First-principles data

formula	case	method	remark	result
SiCl4 on the unhydroxylated, clean rutile TiO2(110) slab	coverage 0.87 per nm², intact	r2SCAN+rVV10	at best metastable, as a reacted form is lower in r2SCAN+rVV10	surface deformation energy 0.03 eV; adsorbate strain energy (distortion/interaction analysis) 0.02 eV; interaction energy of the deformed adsorbate and surface -0.78 eV; nonlocal correlation contribution to the adsorption energy (dispersion) -0.42 eV; ΔE_ZPE on adsorption 0.02 eV; ω_max of the adsorbate (harmonic) 636 cm^-1
hexafluoroacetylacetone (enol) adsorbed on fluorinated monoclinic HfO2(-111), with 18.3 F per nm²	coverage 0.76 per nm², intact	r2SCAN+rVV10	the surface is metastable, as it has a lower form; a bond of the surface opens	surface deformation energy 0.62 eV; adsorbate strain energy (distortion/interaction analysis) 0.41 eV; interaction energy of the deformed adsorbate and surface -2.01 eV; nonlocal correlation contribution to the adsorption energy (dispersion) -0.52 eV
adsorption system of Cl2 on hydroxylated Al2O3(0001) (α phase), 15.3 bridging OH nm^-2	coverage 0.73 per nm², intact	r2SCAN+rVV10	-	surface deformation energy 0.08 eV; adsorbate strain energy (distortion/interaction analysis) 0.08 eV; interaction energy of the deformed adsorbate and surface -0.79 eV; nonlocal correlation contribution to the adsorption energy (dispersion) -0.15 eV; ΔE_ZPE on adsorption 0.02 eV; ω_max of the adsorbate (harmonic) 416 cm^-1
Zr(NMe2)4 adsorbed on amorphous SiO2 with 4.1 Si-CH3 per nm²	coverage 0.69 per nm², intact	r2SCAN+rVV10	one small patch, and a learned potential made the glass	surface deformation energy 0.01 eV; adsorbate strain energy (distortion/interaction analysis) 0.03 eV; interaction energy of the deformed adsorbate and surface -0.85 eV; nonlocal correlation contribution to the adsorption energy (dispersion) -0.58 eV
AlMeCl2 adsorbed on Si(100)-(2×1), with one Cl on each dimer atom	coverage 0.85 per nm², intact	r2SCAN+rVV10	at best metastable, as a reacted form is lower in r2SCAN+rVV10	surface deformation energy 0.04 eV; adsorbate strain energy (distortion/interaction analysis) 0.06 eV; interaction energy of the deformed adsorbate and surface -0.53 eV; nonlocal correlation contribution to the adsorption energy (dispersion) -0.25 eV
Hf(OEt)4 adsorbed on TiN(111), with a full layer of NH in the places of the next N	coverage 0.68 per nm², intact	r2SCAN+rVV10	an idealized termination	surface deformation energy 0.79 eV; adsorbate strain energy (distortion/interaction analysis) 2.91 eV; interaction energy of the deformed adsorbate and surface -5.07 eV; nonlocal correlation contribution to the adsorption energy (dispersion) -1.01 eV
W(NtBu)2(NMe2)2 adsorbed on Ru(0001), with a quarter layer of O in hcp hollows (2×2)	coverage 0.57 per nm², intact	r2SCAN+rVV10	-	surface deformation energy 1.17 eV; adsorbate strain energy (distortion/interaction analysis) 3.72 eV; interaction energy of the deformed adsorbate and surface -8.14 eV; nonlocal correlation contribution to the adsorption energy (dispersion) -1.81 eV
C2H4 on OH-terminated 4H-SiC(0001), all top-layer Si dangling bonds capped by OH	coverage 1.02 per nm², intact	r2SCAN+rVV10	an idealized termination	surface deformation energy 0.02 eV; adsorbate strain energy (distortion/interaction analysis) 0.00 eV; interaction energy of the deformed adsorbate and surface -0.24 eV; nonlocal correlation contribution to the adsorption energy (dispersion) -0.13 eV; ΔE_ZPE on adsorption 0.03 eV; ω_max of the adsorbate (harmonic) 3220 cm^-1
NH2 adsorbed on a free monolayer of MoS2, with one top S in 16 missing	coverage 0.72 per nm², intact	r2SCAN+rVV10	-	surface deformation energy 0.34 eV; adsorbate strain energy (distortion/interaction analysis) 0.01 eV; interaction energy of the deformed adsorbate and surface -3.55 eV; nonlocal correlation contribution to the adsorption energy (dispersion) -0.20 eV; ΔE_ZPE on adsorption 0.22 eV; ω_max of the adsorbate (harmonic) 3446 cm^-1
H2S adsorbed at the bare (10-10) face of β-Si3N4	coverage 0.76 per nm², intact	r2SCAN+rVV10	-	surface deformation energy 0.30 eV; adsorbate strain energy (distortion/interaction analysis) 0.00 eV; interaction energy of the deformed adsorbate and surface -1.46 eV; nonlocal correlation contribution to the adsorption energy (dispersion) -0.14 eV; ΔE_ZPE on adsorption 0.10 eV; ω_max of the adsorbate (harmonic) 2656 cm^-1